Formula, Symmetry, Method, Relative total energy (I-43d phase taken as zero) [meV/atom]
Hf3N4, "R-3m, no. 166", PET-MAD-S 1.6 (machine-learned potential), 17.71